Simulation summary

According to B2GP-PLYP-D3(BJ)//ωB97X-D3(BJ), the gas-phase dissociative electron attachment e⁻ + ZrCl3(OPh) → ZrCl2(OPh)⁻ + Cl (remark: not checked against measurements) has a thermochemical reaction threshold ΔE(0 K) of 3.87 eV.

According to rev-vdW-DF2 on r2SCAN+rVV10 geometries, a lone Sr atom on free-standing graphene with a divacancy edge-decorated by one H per rim atom (4 rim atoms) (remark: the same calculation in r2SCAN+rVV10 missed its lab check) has a depth of the deepest binding site below the free-atom energy (positive if bound) of 1.25 eV, a transition-state energy for penetration relative to the free atom of 2.04 eV, an energy of the lowest-energy site referenced to the adatom on the pristine sheet of -0.32 eV and a transition-state energy for passing through the sheet, relative to an adatom on the pristine sheet of 2.97 eV.

At the HSE level, F interstitial in amorphous In-Ga-Zn-O (In:Ga:Zn = 3:1:2) (fluoride site in the -1 state, F bound to 2 In (2.17, 2.26 Å), E_F at the CB edge, ref. ½F2) (remark: a learned potential made the glass; not checked against measurements; one site in one model) shows a defect formation energy E^f[X^q] for q = -1 of -3.68 eV.

According to r2SCAN+rVV10, the reaction H(g) → H(surface) on H-adsorbed NiSi(010) (14.2 atoms/nm² on the bare surface, Pnma setting with b shortest) (1.13 nm² surface cell) (remark: not checked against measurements; a rebuilt layer, which a real surface needn't reach; the starting surface has a lower form) has a mean energy change of the reaction on going from zero to this coverage of -2.70 eV.

According to r²SCAN, Si substituting for W at the coincidence interface of tetragonal WSi2(110) with Si-terminated 3C-SiC(111) (substituting on the most open W site, one antisite atom per 0.71 nm², matched at 4:9 surface cells, rotated by 0.2°, SiC strained by -1.7% and -2.5%) (remark: not checked against measurements; an idealized interface, with no sites tried inside the SiC) has a segregation energy from substitutional solution in the WSi2 bulk (negative when the solute is bound) of -3.24 eV.

According to LAK on r2SCAN geometries, a Ga atom (bonded to 4 O at 1.80 to 1.90 Å) in amorphous Ga2O3 (non-defective cell, melt-quench realization 1) (remark: such values missed their lab check; a learned potential made the glass; the sign means little, as η is near 1) has a gallium-71 quadrupolar coupling C_Q of 20.5 MHz.

According to r2SCAN+rVV10 + transition-state theory with a kT/h prefactor, a Si dangling bond (three O back bonds) near the SiO2/Si(001) interface (model 3) (3.6 Å into the amorphous SiO2 from interface 2, total charge 0, reaction: Si-H + HF → Si-F + H2) (remark: one path at one site in one model; more than one step, with one saddle converged; not checked against measurements) has a log10 of the forward rate constant (s⁻¹) from the ZPE-corrected barrier at 125 °C of -5.7, a log10 of the forward rate constant (s⁻¹) from the ZPE-corrected barrier at 400 °C of 2.1, a common logarithm of the zero-point-corrected back-reaction rate in s⁻¹ at 125 °C of -20.1 and a common logarithm of the zero-point-corrected back-reaction rate in s⁻¹ at 400 °C of -6.4.

At the B2GP-PLYP-D3(BJ)//ωB97X-D3(BJ) level, the gas-phase dissociative electron attachment e⁻ + ZnEtCl → ZnCl + C2H5⁻ (remark: not checked against measurements) shows a thermochemical reaction threshold ΔE(0 K) of 3.23 eV.